formula, system, theory, remark, spin-up minus spin-down s-electron count in the atomic PAW sphere [electrons], atomic p spin population (PAW sphere) [electrons]
amorphous InGaZnO4 with a low mass density of 4.75 g cm⁻³, "O atom (neighbours Ga at 1.82 Å (which has 3 O), Ga at 1.88 Å (4 O), In at 2.21 Å (5 O); 2.78 Å from the defect) at an O vacancy (charge +1; the missing O was bonded to 2 In and 1 Ga; nearest metals Ga at 1.9 Å, In at 2.0 Å, In at 2.5 Å, Ga at 3.3 Å and In at 3.7 Å)", r²SCAN, a learned potential made the glass; this form is never the stable one in HSE06, 0.004, 0.060